ordered Pt2ZnIn0.5Ga0.5 in Amm2 / PET-OMAD-S (machine-learned potential) / θ_D from the mean sound velocity 249.2 K
ordered Sr1.5Ca0.5NH in R-3m / GGA-PBEsol / θ_D from the mean sound velocity 386.7 K / highest Gamma-point phonon wavenumber of the calculated cell 764.6 1/cm
Rb2GeClI3 in Immm / r²SCAN / θ_D from the mean sound velocity 130.4 K
Nb2NiGe2 in C2/m / GGA-PBEsol / θ_D from the mean sound velocity 426.5 K
Pb2GeSe4 in Ama2 / PET-OMAD-S (machine-learned potential) / θ_D from the mean sound velocity 132.5 K
Au2C3SeS2 in P-1 / PET-OMAD-S (machine-learned potential) / θ_D from the mean sound velocity 168.4 K
BaYCuSe3 in P2_1/m / GGA-PBEsol / θ_D from the mean sound velocity 250.8 K
BaPtAuBiSb in P2_1/m / GGA-PBEsol / θ_D from the mean sound velocity 175.5 K
ordered Cs0.25Rb0.75Hg in P1 / PET-MAD-S 1.6 (machine-learned potential) / θ_D from the mean sound velocity 87.64 K
Rb2CaZn2S4 in C2/m / SevenNet-0 (machine-learned potential) / θ_D from the mean sound velocity 230.1 K
NbV2W9 in Immm / r²SCAN / θ_D from the mean sound velocity 367.7 K
HfZrTiNi4P4 in Pm / SevenNet-0 (machine-learned potential) / θ_D from the mean sound velocity 397.0 K
ordered Ba1.5Ca0.5CoNaN in Fmmm / SevenNet-0 (machine-learned potential) / θ_D from the mean sound velocity 214.9 K
La4PSe2S in I4/mmm / HSE / θ_D from the mean sound velocity 299.5 K
K3Ag3SbAs in R3m / r²SCAN / θ_D from the mean sound velocity 167.3 K
V8Ga4BC3 in R3m / SevenNet-l3i5 (machine-learned potential) / θ_D from the mean sound velocity 413.1 K
Pd3Au5 in Cmmm / PET-OMAD-S (machine-learned potential) / θ_D from the mean sound velocity 199.6 K
ordered In1.5Ga0.5NAs in Cm / PET-OMAD-S+D3(BJ) (machine-learned potential) / θ_D from the mean sound velocity 299.0 K
InAlSe3 in Cc / PET-OMat-S (machine-learned potential) / θ_D from the mean sound velocity 191.1 K
Ba2SrEuPd4Zn4 in C2/m / MACE-MPA-0 (machine-learned potential) / θ_D from the mean sound velocity 187.6 K
ordered ScP0.25As0.25Sb0.5 in Imma / PET-OMat-S (machine-learned potential) / θ_D from the mean sound velocity 336.0 K
Pd2Au2Ag3 in C2/m / GGA-PBEsol / θ_D from the mean sound velocity 241.3 K
Mg2Zn3S3O2 in P1 / HSE / θ_D from the mean sound velocity 396.3 K
LiAuHg4In2S8 in Pm / MACE-MPA-0 (machine-learned potential) / θ_D from the mean sound velocity 164.8 K
MgTl2SiTe4 in I-42m / GGA-PBEsol / θ_D from the mean sound velocity 146.5 K
Cs2OsO2F4 in C2/m / GGA-PBEsol / θ_D from the mean sound velocity 169.9 K
Ta2RuNiSi2 in R3m / GGA-PBEsol / θ_D from the mean sound velocity 388.7 K
Hf2GaC in R-3m / GGA-PBEsol / θ_D from the mean sound velocity 387.3 K
HfRu6Zn in P-6m2 / GGA-PBEsol / θ_D from the mean sound velocity 360.9 K
Co4Pd4PtNi4 in I4/m / PET-OMat-S (machine-learned potential) / θ_D from the mean sound velocity 366.8 K
Ba2IrO3 in Immm / GGA-PBEsol / θ_D from the mean sound velocity 324.0 K
LaCoGe2Si in Fmm2 / GGA-PBEsol / θ_D from the mean sound velocity 395.4 K